First-principles data

PBEsol gives an F interstitial at the coincidence-lattice interface between Al3Sc(111) and N-terminated wurtzite AlN(000-1) (one solute atom per 1.16 nm², matched at 4:13 surface cells, rotated by 13.9°, AlN strained by 3.2% and 3.2%) (remark: not checked against measurements; an idealized interface, with no sites tried inside the AlN) a segregation energy for the energetically preferred site, interstitial solute in bulk Al3Sc as reference (negative = stable segregation) of -2.22 eV.